crystal & symmetry & case & functional & remark & result \\
\hline
SbVO4 & I41md & neutral V-on-Sb antisite, 24-atom cell & DFT-r2SCAN & - & mean outward shift of the defect site's first shell of neighbours 0.013 Å; largest shift of a host atom 0.050 Å \\
Sc2Ag2HfZrS8 & #12 & - & WC & doubtful: it includes the strain energy of another functional's geometry & energy of mixing from ScAgZrS4 and ScAgHfS4 in the Imma structure 0.044 meV/atom \\
Cd2Zn4S3Se3 & #6 & Au dopant on a Zn site (Au_Zn) (site 1 of 4), 1 out of 8 & r2SCAN+D3(BJ) & - & substitution energy 2.7 eV \\
Ge3O4 & - & (010) thin film, film thickness ~12 Å & vdW-DF-C09 & - & electron affinity 4.1 eV \\
LuPt2Si2 & #129 & - & DFT-PBEsol & - & density of states within about 0.4 eV of the Fermi level 0.452 states/eV per atom \\
Y5Pt4 & #12 & - & DFT-r2SCAN & - & lattice constant a 10.46 Å; lattice constant b 3.771 Å; lattice constant c 11.39 Å; density 9.377 g/cm³; mean distance to the nearest neighbour 2.881 Å; β of the conventional cell 105.1 ° \\
CaGd2O4 & #227 & neutral Gd vacancy (V_Gd), vs. pure elements, 28 atoms/cell & DFT-r2SCAN & - & formation energy 12.8 eV \\
Ru2CoAl3 & #164 & Ni dopant on a Ru site (Ni_Ru), 1 out of 12 & r2SCAN+rVV10 & - & substitution energy -0.3 eV \\
AuCuGa2O4 & P-6m2 & (11-20) surface, 6.0 Å film & MACE-MPA-0+D3(BJ) (machine-learned potential) & - & surface energy 1.2 J/m² \\
NiAuSn6 & #148 & (11-20) slab, slab thickness = 12.7 Å & DFT-r2SCAN & - & mean distance to the nearest neighbour 2.621 Å; distance between the film's outermost nuclei 11.78 Å; shortest distance between two atoms 2.489 Å \\
TiCoNi2Si2 & #11 & (100) slab, slab thickness = 11.4 Å & mBEEF & - & work function 4.8 eV \\
Nb4ZnSi & #124 & (101) slab, slab thickness = 7.8 Å & DFT-HSE06 & - & density of states within about 0.2 eV of the Fermi level 0.573 states/eV per atom \\